yttrium oxide in No. 167, (0001) plane strained biaxially by -0.75% by PBE → electron effective mass 0.49 m_e
Na2TaNbO6 in Fm-3m by PBEsol → lowest optical-branch frequency at the BZ center (negative for an imaginary mode) -120.0 1/cm, average high-frequency dielectric constant 5.710, directionally averaged long-wavelength refractive index 2.389, Δn (n_e − n_o) 0.000
SrCaW2S6 in P4/mmm by PBEsol → volume per atom 20.7 Å3/atom
MgSnSb2 in No. 160 by r²SCAN → enthalpy of formation -0.16 eV per atom
Au3Ge in Fm-3m, at 15 GPa by rVV10 → electronic density of states near the Fermi level (within about 0.2 eV) 0.171 states/eV per atom, mean carrier speed at the Fermi energy 12.45 10⁵ m/s
Ti2MnOs in No. 225, P = 3 GPa by revPBE → net spin moment 0.11 μB/atom
Fe2PdPtNi4 in No. 25 by optB88-vdW (remark: doubtful: it includes the strain energy of another functional's geometry) → enthalpy of formation -0.08 eV per atom
BaHfPBi in No. 160 by PET-MAD-S 1.6 (machine-learned potential) → lowest optical-branch frequency at the BZ center (negative for an imaginary mode) 80.07 1/cm
AlB5N6 in No. 38 by PBE+D3(BJ) → first-shell N bond distance (max.) 1.537 angstrom
GaAl2Sb3 in No. 156, -2.4% uniaxial deformation along [0001] by r²SCAN → calculated direct band gap 0.506 eV
ZnS in P3m1 by PBE0@PBE → calculated bandgap 4.08 eV [measured: ZnS (zincblende, F-43m): band gap 3.54 eV (300 K, direct)]
sodium bismuth titanate in No. 123 by vdW-DF-C09 → electron effective mass 0.66 m_e